| compound | space group | method | result |
|---|---|---|---|
| Al8P7Sb | R3m | MACE-MPA-0 (machine-learned potential) | arithmetic mean of the Voigt and Reuss shear moduli 39.77 GPa; aggregate Young's modulus Y (VRH) 103.8 GPa; single-crystal elastic constant C11 151.3 GPa; single-crystal elastic constant C12 61.80 GPa; single-crystal elastic constant C13 53.25 GPa; single-crystal elastic constant C33 162.4 GPa |
| cubic SnLi2Pb | Fm-3m, no. 225 | PBE0 | calculated VBM–CBM gap 0.00 eV |